DFT-r2SCAN predicts that the (01-15) surface of Hf3TiN4 (hafnium titanium nitride) (R-3m, No. 166) has a surface energy σ of 1.89 J m⁻².
DFT-r2SCAN gives intermetallic Fe2CoRh (Fm-3m, No. 225) a modulus of rigidity of 88 GPa and a Young's modulus of 231 GPa.